DFT results

When the reactant complex of the gas-phase ligand exchange Co(acac)2 + SiH2I2 → Co(acac)I + SiH2IOC(CH3)(CHC(CH3)(O)) (quartet; acac: acetylacetonate) is calculated with ωB97X-D3(BJ), the Co-O bond length (bond that breaks during the reaction) is 1.95 Å, the MBO of the Co–O bond that breaks in the reaction is 0.94, the Si-I bond length (bond that breaks during the reaction) is 2.41 Å, the MBO of the Si–I bond that breaks in the reaction is 1.16, the Co–I distance (bond formed in the reaction) is 4.19 Å and the Mayer bond order of the new Co–I bond made by the reaction is 0.00.
We ran ωB97X-D3(BJ) on the transition state of the gas-phase ligand exchange Co(acac)2 + SiH2Cl2 → Co(acac)Cl + SiH2ClOC(CH3)(CHC(CH3)(O)) (quartet path; acac: acetylacetonate) and found that its distance between the Co and O atoms of the bond being broken is 2.00 Å, its Mayer bond order (MBO) of the Co–O bond being broken is 0.55, its distance between the Si and Cl atoms of the bond being broken is 2.37 Å, its Mayer bond order (MBO) of the Si–Cl bond being broken is 0.67, its forming Co–Cl bond length is 2.34 Å and its MBO(Co···Cl) for the bond being formed is 0.53.
When gaseous Co(OAc)3⁺ (doublet, cation of: tris(acetato)cobalt) is calculated with ωB97X-D3(BJ), the Co(center)–O(ligand) distance is 1.872 Å, the minimum O-Co-O angle is 69 deg and the maximum O-Co-O angle is 167 deg.